Formula, Symmetry, Case, Theory, Strain energy per atom [meV/atom], ⟨σ∥⟩ (tension positive) [GPa]
orthorhombic ordered Mg0.25Zn0.75O, No. 25, +1.5% biaxial strain parallel to (001), DFT (PBE), 1.707, 1.423